{"formula": "low-density a-InGaZnO₄ (ρ = 5.53 g/cm³)", "case": "In atom (bonded to 5 O; to 6 O without the defect; 2.64 Å from the defect) at an O vacancy (charge +2; the missing O was bonded to 2 In, 1 Ga and 1 Zn; nearest metals Ga at 2.2 Å, In at 2.3 Å, In at 2.6 Å, Zn at 3.7 Å and Zn at 3.7 Å)", "xc": "r2SCAN", "remark": "such values missed their lab check, which had only other elements; a learned potential made the glass; includes a lasting rearrangement of the glass", "quadrupole coupling C_Q of ¹¹⁵In [MHz]": -156, "field-gradient asymmetry η": 0.84}